## the aqueous cleavage of the Mo-O bond of MoO2(OH)-OMoO2OH (a cluster model of MoO3) by HCl, 3 further explicit waters, etchant at 1 mol/L, its parts already together, a path on which the metal first binds the new group
ωB97M-V/C-PCM//B3LYP-D4 results
remark: this method missed its lab check; includes the metal's uptake of water; the metal may hold too few waters; forms with a further bridge, which can be much lower, were left out
G_rel of the reactant complex (RC) at 25 °C, with the infinitely separated reactants set to zero: 9.8 kJ/mol
relative Gibbs energy of TS1 (Mo-Cl formation, 25 °C, separated reactants taken as zero): 9.7 kJ/mol
ΔG(INT1) at 25 °C relative to separated reactants (scissile bond intact, incoming non-water ligand coordinated to the metal): -41.2 kJ/mol
TS2 free energy referenced to the free reactants (H-transfer step, T = 25 °C): 13.1 kJ/mol
Gibbs free energy of the second intermediate (bond intact, new non-water ligand on the metal) relative to the separated reactants at 25 °C: 9.8 kJ/mol
ΔG‡ for Mo-O bond cleavage via TS3 measured from the separated reactants at 25 °C: 62.8 kJ/mol

## the aqueous cleavage of the Si-O bond of Si(OH)3-OPO(OH)2 (a cluster model of phosphosilicate glass) by water, 3 further explicit waters, in pure water, associative path
ωB97M-V/C-PCM//B3LYP-D4 results
remark: this method missed its lab check
G_rel of the reactant complex (RC) at 25 °C, with the infinitely separated reactants set to zero: -16.5 kJ/mol
relative free energy ΔG of the adduct IM1 at 25 °C (separated reactants taken as zero): 23.5 kJ/mol
TS2 free energy referenced to the free reactants (H-transfer step, T = 25 °C): 34.1 kJ/mol
free energy of intermediate 2 (an adduct) with respect to the isolated reactants at 25 °C: 18.1 kJ/mol
ΔG‡ for Si-O bond cleavage via TS3 measured from the separated reactants at 25 °C: 18.5 kJ/mol
free energy of the product complex with respect to the isolated reactants at 25 °C: -12.9 kJ/mol

## neutral aqueous hydrolysis of In(OH)F(H₂O)–OIn(OH)₂(H₂O) (a cluster mimicking In₂O₃) at the In–O bond, hydrolyzed in pure water, 3 more waters included explicitly
ωB97M-V/C-PCM//B3LYP-D4 results
remark: this method missed its lab check; includes the metal's uptake of water; the metal may hold too few waters; forms with a further bridge, which can be much lower, were left out
G_rel of the reactant complex (RC) at 25 °C, with the infinitely separated reactants set to zero: -74.0 kJ/mol
free energy change from the separate reactants to the In-O bond-breaking transition state at 25 °C: -20.1 kJ/mol
free energy of the product complex with respect to the isolated reactants at 25 °C: -18.1 kJ/mol

## aqueous cleavage of the Si-Sb bond of SiH2(OH)-SbH2 (a cluster model of antimony-doped silicon) by water, pure water, 3 explicit water molecules added, direct reaction, no adduct formed
r2SCAN-D4/SMD//B3LYP-D4 results
remark: this method missed its lab check
G_rel of the reactant complex (RC) at 25 °C, with the infinitely separated reactants set to zero: 11.6 kJ/mol
ΔG_TS1 vs. isolated reactants (Si-O forms, Si-Sb breaks, H transfer, 25 °C): 55.7 kJ/mol
ΔG of the intermediate vs. separated reactants (bond broken, new group bound to the center, 25 °C): 32.8 kJ/mol
TS2 free energy referenced to the free reactants (H-transfer step, T = 25 °C): 28.2 kJ/mol
free energy of the product complex with respect to the isolated reactants at 25 °C: -58.5 kJ/mol

## Si–Ge bond cleavage in Si(GeH₃)(OH)₂-GeH₃ (a cluster model of SiGe) by HF₂⁻ in aqueous solution, no further explicit waters, etchant at 1 mol/L, associative path
ωB97M-V/SMD//B3LYP-D4 results
remark: this method missed its lab check; with so few waters the separated reactants lie too high, so the etchant seems too reactive
G_rel of the reactant complex (RC) at 25 °C, with the infinitely separated reactants set to zero: -3.3 kJ/mol
relative Gibbs energy of TS1 (Si-F formation, 25 °C, separated reactants taken as zero): 32.0 kJ/mol
relative free energy ΔG of the adduct IM1 at 25 °C (separated reactants taken as zero): 11.4 kJ/mol
G(TS2) − G(separated reactants) for the Si–Ge bond-breaking step at 25 °C: 15.3 kJ/mol
G_rel of intermediate 2 after bond scission and attachment of a new group to the center (25 °C, reference: separated reactants): 5.3 kJ/mol
free energy of the third transition state (2 hydrogen transfers) relative to the isolated reactants at 25 °C: 5.3 kJ/mol

## aqueous cleavage of the Si-Si bond of Si(OH)-Si across the dimer of a nine-atom cage cut from Si(100) and capped with H (a cluster model of silicon) by water, pure water, 3 explicit water molecules added, direct reaction, no adduct formed
ωB97M-V/SMD//B3LYP-D4 results
remark: this method missed its lab check
G_rel of the reactant complex (RC) at 25 °C, with the infinitely separated reactants set to zero: 10.6 kJ/mol
ΔG‡ relative to separated reactants at 25 °C (TS1: Si–O forming, Si–Si breaking, H transfer): 77.8 kJ/mol
ΔG of the intermediate vs. separated reactants (bond broken, new group bound to the center, 25 °C): 58.0 kJ/mol
Gibbs free energy change from the isolated reactants to the second transition state (involving 2 H transfers) at 25 °C: 66.9 kJ/mol
free energy of the product complex with respect to the isolated reactants at 25 °C: -78.4 kJ/mol

## the aqueous oxidation of the Ge-Ge bond of Ge(GeH3)(OH)2-GeH3 (a cluster model of germanium) by ClO⁻, 3 further explicit waters, etchant at 1 mol/L, multistep oxidation
ωB97M-V/C-PCM//B3LYP-D4 results
remark: this method missed its lab check
G_rel of the reactant complex (RC) at 25 °C, with the infinitely separated reactants set to zero: 14.5 kJ/mol
relative Gibbs energy of TS1 (Ge-O formation, 25 °C, separated reactants taken as zero): 35.6 kJ/mol
Gibbs free energy of the intermediate (adduct) relative to the separated reactants at 25 °C: 25.0 kJ/mol
Gibbs energy of the second transition state relative to the separated reactants (Ge-O forms, Ge-Ge breaks and O-Cl breaks, 25 °C): 71.7 kJ/mol
free energy of the product complex with respect to the isolated reactants at 25 °C: -357.0 kJ/mol

## the aqueous cleavage of the Si-Ge bond of SiH(OH)2-GeH3 (a cluster model of SiGe) by water, 3 further explicit waters, in pure water, associative path
r2SCAN-D4/SMD//B3LYP-D4 results
remark: this method missed its lab check
G_rel of the reactant complex (RC) at 25 °C, with the infinitely separated reactants set to zero: 2.6 kJ/mol
relative free energy ΔG of the adduct IM1 at 25 °C (separated reactants taken as zero): 48.6 kJ/mol
G(TS2) − G(separated reactants) for the Si–Ge bond-breaking step at 25 °C: 70.2 kJ/mol
G_rel of intermediate 2 after bond scission and attachment of a new group to the center (25 °C, reference: separated reactants): 51.0 kJ/mol
G(Int3) − G(separated reactants) at 25 °C (Int3: bond cleaved, new group on the centre): 39.4 kJ/mol
free energy of the product complex with respect to the isolated reactants at 25 °C: -85.4 kJ/mol

## oxidation of the Ge–Si bond in the SiGe cluster model GeH(GeH₃)(SiH₃)-SiH₃ by HO₂⁻ in water, 1 M etchant, +3 explicit H2O, multi-step oxidation
LC-ωPBE-D3(BJ)/SMD//B3LYP-D4 results
remark: this method missed its lab check
G_rel of the reactant complex (RC) at 25 °C, with the infinitely separated reactants set to zero: 18.2 kJ/mol
relative Gibbs energy of TS1 (Si-O formation, 25 °C, separated reactants taken as zero): 38.1 kJ/mol
free energy at 25 °C of the 1st intermediate, before bond scission, taking the separated reactants as zero: 25.1 kJ/mol
free-energy change at 25 °C from the separated reactants to the second intermediate (in which the bond is broken and the site left vacant): 32.9 kJ/mol
Gibbs energy of the third transition state relative to the separated reactants (Ge-O forms and O-O breaks, 25 °C): 86.6 kJ/mol
free energy of the product complex with respect to the isolated reactants at 25 °C: -400.3 kJ/mol

## hydrolysis of the Si–N bond in the silicon nitride cluster model Si(OH)₃-N(SiH₃)₂ by water in aqueous solution, associative reaction in pure water with 3 more waters included explicitly
r2SCAN-D4/SMD//B3LYP-D4 results
remark: this method missed its lab check
G_rel of the reactant complex (RC) at 25 °C, with the infinitely separated reactants set to zero: 4.0 kJ/mol
relative free energy ΔG of the adduct IM1 at 25 °C (separated reactants taken as zero): 85.4 kJ/mol
TS2 free energy referenced to the free reactants (H-transfer step, T = 25 °C): 87.9 kJ/mol
free energy of intermediate 2 (an adduct) with respect to the isolated reactants at 25 °C: 48.7 kJ/mol
ΔG‡ for Si-N bond cleavage via TS3 measured from the separated reactants at 25 °C: 50.3 kJ/mol
free energy of the product complex with respect to the isolated reactants at 25 °C: -19.6 kJ/mol

## aqueous cleavage of the Si-O bond of Si(OSiH3)2(SiH3)-OSiH3 (a cluster model of silicon's native oxide) by acid hydrolysis with H3O⁺, 3 additional explicit water molecules, 1 M etchant, associative mechanism
ωB97M-V/C-PCM//B3LYP-D4 results
remark: this method missed its lab check; probably too high, as the hydronium must stay beside the bond
G_rel of the reactant complex (RC) at 25 °C, with the infinitely separated reactants set to zero: 50.2 kJ/mol
Gibbs free energy of the intermediate (adduct) relative to the separated reactants at 25 °C: 94.5 kJ/mol
free-energy change from the separated reactants to the second transition state (Si–O bond scission accompanied by hydrogen transfer) at 25 °C: 97.2 kJ/mol
free energy of the product complex with respect to the isolated reactants at 25 °C: 67.7 kJ/mol

## Si–C bond cleavage in the SiC or SiCO cluster model Si(OH)₃-CH₂SiH₃ by HF₂⁻ in aqueous solution, 3 additional explicit water molecules, 1 M etchant, associative mechanism
r2SCAN-D4/SMD//B3LYP-D4 results
remark: this method missed its lab check
G_rel of the reactant complex (RC) at 25 °C, with the infinitely separated reactants set to zero: 2.6 kJ/mol
relative Gibbs energy of TS1 (Si-F formation, 25 °C, separated reactants taken as zero): 55.2 kJ/mol
Gibbs free energy of the intermediate (adduct) relative to the separated reactants at 25 °C: 30.7 kJ/mol
ΔG‡ of TS2 for Si–C cleavage with 3 H transfers at 25 °C, measured from the separated reactants: 128.6 kJ/mol
free energy of the product complex with respect to the isolated reactants at 25 °C: -95.3 kJ/mol